wz-AlN:Zn,W with 6.25% Zn and 2.08% W as percentages of all cation sites (single-domain, fully relaxed Al44Zn3WN48 supercell, one special quasi-random structure) was studied in PBEsol (remark: the same calculation in r2SCAN+rVV10 missed its lab check), where its piezoelectric charge coefficient (d33) equals 6.9 pm/V, its piezoelectric charge coefficient (d31) equals -2.8 pm/V, its piezoelectric charge coefficient (d15) equals -3.1 pm/V and its d33,f (clamped film, along c) equals 5.06 pm/V.

Within LDA, polar orthorhombic (Pca21) ZrO2 with Ba on 3.12% of the cation sites and compensating vacancies on 1.56% of the O sites ((001) film at -1% biaxial strain, one quasi-random Zr31BaO63 cell, single domain, axis 1 the long one and 3 along the polarization as counted from fluorite) (remark: not checked against measurements) is found to have an elastic stiffness coefficient c11 (Voigt notation) of 407 GPa, an elastic stiffness coefficient c22 (Voigt notation) of 356 GPa, an elastic stiffness coefficient c33 (Voigt notation) of 363 GPa, an elastic stiffness coefficient c23 (Voigt notation) of 126 GPa, an elastic stiffness coefficient c13 (Voigt notation) of 132 GPa and an elastic stiffness coefficient c12 (Voigt notation) of 173 GPa.